Computed values

## Ru in P6₃/mmc, B-H interstitial pair, 96-site cell, pair separation 5.15 Å, no common host neighbours, B with 6 and H with 6 Ru neighbours
r²SCAN results
change in the relaxation volume on pairing: 0.0 Å³
largest displacement of a host atom: 0.13 Å
Bader charge of B: -0.04 e
shortest B-Ru distance: 2.01 Å
Bader charge of H: -0.20 e
shortest H-Ru distance: 1.93 Å

## Mo in Im-3m, Al-Cl pair (Al on Mo's site and Cl on Mo's site), 108-site supercell, 4.15 Å apart, on lattice sites 4.46 Å apart, sharing 2 host neighbours
r²SCAN results
change in the relaxation volume on pairing: -0.1 Å³
largest displacement of a host atom: 0.10 Å
Bader charge of Al: 1.05 e
shortest Al-Mo distance: 2.76 Å
displacement of Al off the lattice site: 0.01 Å
Bader charge of Cl: -0.79 e

## Rh in Fm3̄m, F-O complex (off-center substitutional F at the Rh site, interstitial O), 108-site cell, pair separation 2.22 Å, no common host neighbours, F with 3 and O with 3 Rh neighbours
r²SCAN results
change in the relaxation volume on pairing: -2.7 Å³
largest displacement of a host atom: 0.15 Å
Bader charge of F: -0.64 e
shortest F-Rh distance: 2.14 Å
displacement of F off the lattice site: 0.90 Å
Bader charge of O: -0.76 e